Calculated properties

Co7Fe in Immm / r²SCAN / reflectance (450 nm) 54 % / reflectance (550 nm) 48 % / reflectance (633 nm) 45 % / reflectance (650 nm) 47 %
δ-Pu in Fm-3m / r²SCAN / reflectance (450 nm) 68 % / reflectance (550 nm) 66 % / reflectance (633 nm) 71 % / reflectance (650 nm) 71 %